First-principles data

La-Ag-Sn compound La2AgSn [Fm-3m] by r2SCAN meta-GGA -> states at the Fermi level per eV per atom of its element (La 5d) 0.65, states at the Fermi level per eV per atom of its element (La 4f) 0.068, states at the Fermi level per eV per atom of its element (Ag 4d) 0.022, states at the Fermi level per eV per atom of its element (Sn 5s) 0.027, states at the Fermi level per eV per atom of its element (Sn 5p) 0.095